Computed values

Compound; System; Method; Remark; Activation barrier (from the adsorbed state) [eV]; Transition-state energy (relative to the separated reactants) [eV]; Reverse barrier (from the adsorbed products) [eV]; Overall barrier (largest rise from any state to a later one, desorption included) [eV]
NH2/NH-terminated β-Si3N4(0001) (6.0 and 6.0 nm⁻², respectively); reaction N-H* + InEt3 → N-InEt2* + C2H6 (first ligand exchange), 1.50 nm² supercell; HSE06-D3(BJ)//r2SCAN+rVV10 with a ωB97M-V cluster correction; r2SCAN+rVV10 missed its lab check on barriers; 1.51; 0.20; 1.54; 1.51
OH-terminated SiO2(101) (α-cristobalite, single silanols, 4.9 OH nm⁻²); etch step (*CH2)Si(CH3)3 + HF(g) + H2O(g) → *CH3 + H2O(g) + SiF(CH3)3(g) (HF breaking the last Si-C back bond, with H2O as the proton's relay), 1.63 nm² surface cell; HSE06-D3(BJ)//r2SCAN+rVV10 with a CCSD(T) cluster correction; r2SCAN+rVV10 missed its lab check on barriers; 1.88; 0.62; 2.61; 1.88